Computed values

DFT-r2SCAN gives intermetallic Au4In in Imma, No. 74 an unscreened intraband plasma energy of 6.87 eV, a lowest unscreened intraband plasma energy over electric-field directions of 5.67 eV, a plasmonic FOM (−Re ε/Im ε) at 633 nm of 0.96, a solar absorptance αs (opaque) of 24 %, a visible transmittance T_vis at a film thickness of 10 nm of 27 % and a width of the photon-energy range with hyperbolic dispersion of 0.00 eV.

DFT-r2SCAN predicts that calcium iridium platinum nitride (Ca2IrPtN) in P4/mmm, No. 123 has an unscreened intraband plasma energy of 4.41 eV, a lowest unscreened intraband plasma energy over electric-field directions of 2.14 eV, an energy of the lowest plasmon mode of 5.47 eV, a plasmonic FOM (−Re ε/Im ε) at 633 nm of 0.55, a solar absorptance αs (opaque) of 36 % and a visible transmittance T_vis at a film thickness of 10 nm of 34 %.

DFT-r2SCAN gives YRh2Sb in P21/m an unscreened intraband plasma energy of 4.01 eV, a lowest unscreened intraband plasma energy over electric-field directions of 2.64 eV, an energy of the lowest plasmon mode of 13.11 eV, a solar absorptance αs (opaque) of 48 %, a visible transmittance T_vis at a film thickness of 10 nm of 29 % and a width of the photon-energy range with hyperbolic dispersion of 0.00 eV.

DFT-r2SCAN gives intermetallic YMgAl4 in P-3m1, No. 164 an unscreened intraband plasma energy of 3.99 eV, a lowest unscreened intraband plasma energy over electric-field directions of 3.73 eV, an energy of the lowest plasmon mode of 14.42 eV, a plasmonic FOM (−Re ε/Im ε) at 633 nm of 0.23, a solar absorptance αs (opaque) of 30 % and a visible transmittance T_vis at a film thickness of 10 nm of 12 %.

DFT-r2SCAN gives AuSn4SeS2 in P2/m, No. 10 an unscreened intraband plasma energy of 4.19 eV, a lowest unscreened intraband plasma energy over electric-field directions of 4.04 eV, an energy of the lowest plasmon mode of 15.75 eV, a plasmonic FOM (−Re ε/Im ε) at 633 nm of 0.17, a solar absorptance αs (opaque) of 38 % and a visible transmittance T_vis at a film thickness of 10 nm of 20 %.

DFT-r2SCAN gives Sc2Pd2Ga in C2/c an unscreened intraband plasma energy of 2.61 eV, a lowest unscreened intraband plasma energy over electric-field directions of 2.36 eV, an energy of the lowest plasmon mode of 12.52 eV, a plasmonic FOM (−Re ε/Im ε) at 633 nm of 0.34, a solar absorptance αs (opaque) of 41 % and a visible transmittance T_vis at a film thickness of 10 nm of 35 %.

r2SCAN+rVV10 predicts that La4SnTe2Se in P2/m, No. 10 has an unscreened intraband plasma energy of 3.31 eV, a lowest unscreened intraband plasma energy over electric-field directions of 3.08 eV, an energy of the lowest plasmon mode of 10.96 eV, a solar absorptance αs (opaque) of 63 %, a visible transmittance T_vis at a film thickness of 10 nm of 48 % and a width of the photon-energy range with hyperbolic dispersion of 0.00 eV.

DFT-r2SCAN gives lanthanum indium germanide (LaInGe) in P3m1, No. 156 an unscreened intraband plasma energy of 1.91 eV, a lowest unscreened intraband plasma energy over electric-field directions of 1.73 eV, an energy of the lowest plasmon mode of 12.18 eV, a solar absorptance αs (opaque) of 50 %, a visible transmittance T_vis at a film thickness of 10 nm of 22 % and a width of the photon-energy range with hyperbolic dispersion of 0.00 eV.

DFT-r2SCAN gives intermetallic Ti3Ir2Au in P4/mmm, No. 123 an unscreened intraband plasma energy of 4.50 eV, a lowest unscreened intraband plasma energy over electric-field directions of 3.58 eV, an energy of the lowest plasmon mode of 12.48 eV, a solar absorptance αs (opaque) of 42 %, a visible transmittance T_vis at a film thickness of 10 nm of 18 % and a width of the photon-energy range with hyperbolic dispersion of 0.00 eV.

r2SCAN+rVV10 predicts that strontium gallium bismuth arsenide (Sr2GaBiAs) in P21/m, No. 11 has an unscreened intraband plasma energy of 2.34 eV, a lowest unscreened intraband plasma energy over electric-field directions of 0.68 eV, an energy of the lowest plasmon mode of 11.76 eV, a solar absorptance αs (opaque) of 64 %, a visible transmittance T_vis at a film thickness of 10 nm of 47 % and a width of the photon-energy range with hyperbolic dispersion of 0.24 eV.

DFT-r2SCAN gives intermetallic Hf2CoAl8 in P4/mmm, No. 123 an unscreened intraband plasma energy of 4.57 eV, a lowest unscreened intraband plasma energy over electric-field directions of 2.46 eV, an energy of the lowest plasmon mode of 17.09 eV, a plasmonic FOM (−Re ε/Im ε) at 633 nm of 0.04, a solar absorptance αs (opaque) of 41 % and a visible transmittance T_vis at a film thickness of 10 nm of 26 %.

DFT-r2SCAN predicts that strontium lanthanum tin carbide (SrLa2SnC) in P4/mmm, No. 123 has an unscreened intraband plasma energy of 1.52 eV, a lowest unscreened intraband plasma energy over electric-field directions of 1.38 eV, an energy of the lowest plasmon mode of 6.91 eV, a solar absorptance αs (opaque) of 57 %, a visible transmittance T_vis at a film thickness of 10 nm of 33 % and a width of the photon-energy range with hyperbolic dispersion of 0.00 eV.

DFT-r2SCAN gives osmium aluminum silicide (Os3AlSi2) in P4/mmm, No. 123 an unscreened intraband plasma energy of 6.61 eV, a lowest unscreened intraband plasma energy over electric-field directions of 6.36 eV, an energy of the lowest plasmon mode of 1.79 eV, a width Δ(ħω) of the transparency band above the plasmon of 0.00 eV, a solar absorptance αs (opaque) of 43 % and a visible transmittance T_vis at a film thickness of 10 nm of 60 %.

DFT-r2SCAN predicts that Ca8Pd2Bi in C2/m has an unscreened intraband plasma energy of 2.28 eV, a lowest unscreened intraband plasma energy over electric-field directions of 2.16 eV, an energy of the lowest plasmon mode of 9.81 eV, a plasmonic FOM (−Re ε/Im ε) at 633 nm of 0.63, a solar absorptance αs (opaque) of 44 % and a visible transmittance T_vis at a film thickness of 10 nm of 48 %.

DFT-r2SCAN gives intermetallic Ca2Mg3Ag2 in C2/m, No. 12 an unscreened intraband plasma energy of 5.08 eV, a lowest unscreened intraband plasma energy over electric-field directions of 4.26 eV, an energy of the lowest plasmon mode of 9.02 eV, a plasmonic FOM (−Re ε/Im ε) at 633 nm of 1.4, a solar absorptance αs (opaque) of 21 % and a visible transmittance T_vis at a film thickness of 10 nm of 39 %.

DFT-r2SCAN gives calcium yttrium platinum silicide (CaYPt4Si4) in P4mm, No. 99 an unscreened intraband plasma energy of 4.77 eV, a lowest unscreened intraband plasma energy over electric-field directions of 2.34 eV, an energy of the lowest plasmon mode of 18.35 eV, a plasmonic FOM (−Re ε/Im ε) at 633 nm of 0.59, a solar absorptance αs (opaque) of 39 % and a visible transmittance T_vis at a film thickness of 10 nm of 40 %.

DFT-r2SCAN gives intermetallic HfPdIn in P-62c, No. 190 an unscreened intraband plasma energy of 1.52 eV, a lowest unscreened intraband plasma energy over electric-field directions of 0.95 eV, an energy of the lowest plasmon mode of 12.60 eV, a solar absorptance αs (opaque) of 46 %, a visible transmittance T_vis at a film thickness of 10 nm of 18 % and a width of the photon-energy range with hyperbolic dispersion of 0.00 eV.

DFT-r2SCAN gives YPt2Zn in R-3m an unscreened intraband plasma energy of 5.30 eV, a lowest unscreened intraband plasma energy over electric-field directions of 3.89 eV, an energy of the lowest plasmon mode of 12.40 eV, a plasmonic FOM (−Re ε/Im ε) at 633 nm of 0.41, a solar absorptance αs (opaque) of 36 % and a visible transmittance T_vis at a film thickness of 10 nm of 30 %.

DFT-r2SCAN predicts that Cu2MnAl Heusler alloy in Fm-3m, No. 225 has an unscreened intraband plasma energy of 7.26 eV, an energy of the lowest plasmon mode of 15.31 eV, a plasmonic FOM (−Re ε/Im ε) at 633 nm of 1.3, a solar absorptance αs (opaque) of 35 %, a visible transmittance T_vis at a film thickness of 10 nm of 57 % and a mean imaginary part of the interband dielectric function from 800 to 2500 nm of 12.

DFT-r2SCAN predicts that CaYPtCu in F-43m has an unscreened intraband plasma energy of 5.71 eV, an energy of the lowest plasmon mode of 10.71 eV, a plasmonic FOM (−Re ε/Im ε) at 633 nm of 0.44, a solar absorptance αs (opaque) of 38 %, a visible transmittance T_vis at a film thickness of 10 nm of 49 % and a mean imaginary part of the interband dielectric function from 800 to 2500 nm of 18.

DFT-r2SCAN predicts that intermetallic VNiRuGa in F-43m, No. 216 has an unscreened intraband plasma energy of 1.56 eV, an energy of the lowest plasmon mode of 16.25 eV, a solar absorptance αs (opaque) of 45 %, a visible transmittance T_vis at a film thickness of 10 nm of 17 % and a mean imaginary part of the interband dielectric function from 800 to 2500 nm of 35.

DFT-r2SCAN predicts that strontium calcium platinum antimonide (Sr2CaPt4Sb3) in P-4m2, No. 115 has an unscreened intraband plasma energy of 3.63 eV, a lowest unscreened intraband plasma energy over electric-field directions of 3.48 eV, an energy of the lowest plasmon mode of 13.23 eV, a plasmonic FOM (−Re ε/Im ε) at 633 nm of 0.10, a solar absorptance αs (opaque) of 50 % and a visible transmittance T_vis at a film thickness of 10 nm of 40 %.

DFT-r2SCAN gives intermetallic Sr2Ga2Sn3 in Cmcm, No. 63 an unscreened intraband plasma energy of 3.91 eV, a lowest unscreened intraband plasma energy over electric-field directions of 3.31 eV, an energy of the lowest plasmon mode of 12.09 eV, a plasmonic FOM (−Re ε/Im ε) at 633 nm of 0.14, a solar absorptance αs (opaque) of 39 % and a visible transmittance T_vis at a film thickness of 10 nm of 24 %.

DFT-r2SCAN predicts that intermetallic MnFe3Al2 in Cmmm, No. 65 has an unscreened intraband plasma energy of 3.90 eV, a lowest unscreened intraband plasma energy over electric-field directions of 3.43 eV, an energy of the lowest plasmon mode of 18.66 eV, a plasmonic FOM (−Re ε/Im ε) at 633 nm of 0.25, a solar absorptance αs (opaque) of 39 % and a visible transmittance T_vis at a film thickness of 10 nm of 26 %.

DFT-r2SCAN gives titanium tin sulfide (Ti5Sn3S) in P63/mcm, No. 193 an unscreened intraband plasma energy of 2.34 eV, a lowest unscreened intraband plasma energy over electric-field directions of 1.99 eV, an energy of the lowest plasmon mode of 17.37 eV, a solar absorptance αs (opaque) of 48 %, a visible transmittance T_vis at a film thickness of 10 nm of 28 % and a width of the photon-energy range with hyperbolic dispersion of 0.00 eV.

DFT-r2SCAN predicts that Pa9O2N14 in P-3, No. 147 has an unscreened intraband plasma energy of 1.20 eV, a lowest unscreened intraband plasma energy over electric-field directions of 1.15 eV, an energy of the lowest plasmon mode of 16.62 eV, a solar absorptance αs (opaque) of 72 %, a visible transmittance T_vis at a film thickness of 10 nm of 60 % and a width of the photon-energy range with hyperbolic dispersion of 0.00 eV.

DFT-r2SCAN predicts that barium gold indium germanide (Ba2Au6InGe) in C2/m, No. 12 has an unscreened intraband plasma energy of 3.72 eV, a lowest unscreened intraband plasma energy over electric-field directions of 2.77 eV, an energy of the lowest plasmon mode of 9.22 eV, a plasmonic FOM (−Re ε/Im ε) at 633 nm of 0.57, a solar absorptance αs (opaque) of 35 % and a visible transmittance T_vis at a film thickness of 10 nm of 33 %.

DFT-r2SCAN predicts that Sr2MgIr4Ge3 in P-4m2 has an unscreened intraband plasma energy of 3.57 eV, a lowest unscreened intraband plasma energy over electric-field directions of 3.42 eV, an energy of the lowest plasmon mode of 14.88 eV, a solar absorptance αs (opaque) of 45 %, a visible transmittance T_vis at a film thickness of 10 nm of 26 % and a width of the photon-energy range with hyperbolic dispersion of 0.00 eV.

DFT-r2SCAN predicts that intermetallic Sc3Ag2Ga in P4/mmm, No. 123 has an unscreened intraband plasma energy of 3.90 eV, a lowest unscreened intraband plasma energy over electric-field directions of 3.23 eV, an energy of the lowest plasmon mode of 12.03 eV, a plasmonic FOM (−Re ε/Im ε) at 633 nm of 0.28, a solar absorptance αs (opaque) of 45 % and a visible transmittance T_vis at a film thickness of 10 nm of 36 %.

DFT-r2SCAN gives magnesium ruthenium iridium antimonide (MgRuIrSb) in F-43m, No. 216 an unscreened intraband plasma energy of 2.37 eV, an energy of the lowest plasmon mode of 19.45 eV, a solar absorptance αs (opaque) of 47 %, a visible transmittance T_vis at a film thickness of 10 nm of 24 % and a mean imaginary part of the interband dielectric function from 800 to 2500 nm of 38.

DFT-r2SCAN predicts that V5W5Mo2 in C2/m has an unscreened intraband plasma energy of 6.06 eV, a lowest unscreened intraband plasma energy over electric-field directions of 5.81 eV, an energy of the lowest plasmon mode of 10.99 eV, a plasmonic FOM (−Re ε/Im ε) at 633 nm of 0.04, a solar absorptance αs (opaque) of 35 % and a visible transmittance T_vis at a film thickness of 10 nm of 17 %.

DFT-r2SCAN predicts that intermetallic Ca3Rh in P63/m, No. 176 has an unscreened intraband plasma energy of 2.41 eV, an energy of the lowest plasmon mode of 8.59 eV, a plasmonic FOM (−Re ε/Im ε) at 633 nm of 0.36, a solar absorptance αs (opaque) of 42 %, a visible transmittance T_vis at a film thickness of 10 nm of 41 % and a width of the photon-energy range with hyperbolic dispersion of 0.00 eV.